According to optB86b-vdW, a HfSSe (Se-Hf-S from the bottom) on GaSe bilayer in AbbA AcB stacking (stacking notation starts at the bottom, capitals mark anions, common in-plane lattice imposed on the layers) (remark: not checked against measurements; sensitive to the choice of valence shells) has a relative stacking energy (AbbA BaC set to zero) of 62.17 meV per unit cell and a vertical distance between the nearest atomic planes of adjacent layers of 3.742 Å.